Calculated properties

Task: estimate the GGA-PBE result for Rb2WCl6 (space group Fm-3m, no. 225) (in the Cs2WCl6 lattice).
Answer: average nearest-neighbor distance ⟨dNN⟩ 2.691 Å and average of the 12 shortest interatomic distances from the Rb site 3.737 Å

Q: What does rigid-ion Morse (force field) give for Ba2TiSnO6 (space group Fm-3m, no. 225) (biaxially strained by -0.8% in the (001) plane)?
A: The volume is 13.3 Å^3/atom.